First-principles data

Compound; Space group; Functional; Volume per atom [Å³/atom]
In₃Se₂; R3̄m; PET-OMAD-S (machine-learned potential); 25.7